Computed values

[r²SCAN] Al diffusion along the coincidence interface of Cu(111) with Ta-terminated WC-type TaN(0001), matched at 4:3 surface cells, rotated by 30°, TaN strained by -0.6% and -0.6% (remark: this method missed its lab check; an idealized interface; may depend on the cell's width): migration barrier of the Al interstitial or interstitialcy (along [-101]) = 0.43 eV, migration barrier of the Al interstitial or interstitialcy (along [1-21]) = 0.43 eV